PBE0-D3(BJ)//ωB97X-D3(BJ) run on gas-phase ion-pair formation e⁻ + TaCl4(hfac) → TaCl3(hfac)⁺ + Cl⁻ + e⁻, hfac: hexafluoroacetylacetonato (remark: not checked against measurements) finished: thermochemical threshold energy at 0 K = 7.15 eV